a-InGaZnO$_{4}$ (cooling rate 270 K/ps), Zn atom (bonded to 4 O; 3.94 Å from the defect) at an O vacancy (charge 0; the missing O was bonded to 2 In and 1 Zn; nearest metals Zn at 1.7 Å, In at 1.9 Å, In at 2.4 Å, Zn at 2.9 Å and Zn at 3.1 Å) / r2SCAN (remark: not checked against measurements; a learned potential made the glass; with the core hole its sign may differ) / initial-state contribution to the Zn 1s binding energy shift from the average over Zn atoms in the defect-free film: 0.43 eV / Zn 1s binding energy shift in the initial-state approximation, relative to the same atom without the defect: 0.40 eV